Calculated properties

Na4RuH6 (space group R-3c); HSE06; theoretical least direct gap: 3.45 eV; theoretical band gap with spin-orbit coupling: 3.35 eV
C4H5LiO2 (space group C2/c); r²SCAN+rVV10; elastic constant (C11): 18.2 GPa; elastic constant (C12): 9.1 GPa; elastic constant (C13): 12.6 GPa; elastic constant (C22): 40.8 GPa; elastic constant (C23): 15.3 GPa; elastic constant (C33): 34.8 GPa
KScIn2Br6 (space group R-3); r²SCAN+rVV10; nearest neighbours (Sc–Br): 2.64 Å; nearest neighbours (K–Br): 3.20 Å; nearest neighbours (In–Br): 3.22 Å
Bi9Sb (space group Cm); r²SCAN+rVV10; electrons per atom (filled shells, Bi 6s): 1.9; band centre from the Fermi level (filled shells, Bi 6s): -10.91 eV; electrons per atom (filled shells, Bi 6p): 3.1; band centre from the Fermi level (filled shells, Bi 6p): -2.68 eV; electrons per atom (filled shells, Sb 5s): 1.8; band centre from the Fermi level (filled shells, Sb 5s): -9.12 eV
KCeON (space group R3m); r²SCAN; energy above hull: 33 meV/atom; cohesive energy: 5.04 eV/atom; density: 4.88 g/cm³
NaSr2BiS4 (space group Imma); r²SCAN+rVV10 shifted to the HSE06 gap; refractive index at 589 nm (along a): 2.70; refractive index at 589 nm (along b): 2.62; refractive index at 589 nm (along c): 2.77
K4Ce3VO8 (space group R-3m); r²SCAN+U; electrons per atom (filled shells, K 3p): 5.9; band centre from the Fermi level (filled shells, K 3p): -14.92 eV; electrons per atom (filled shells, Ce 5d): 1.3; band centre from the Fermi level (filled shells, Ce 5d): -4.41 eV; electrons per atom (filled shells, Ce 4f): 1.1; band centre from the Fermi level (filled shells, Ce 4f): -1.03 eV
MnCo2NiN (space group P4/mmm); r²SCAN; permittivity at 633 nm (ε1): 6.4; permittivity at 633 nm (ε2): 22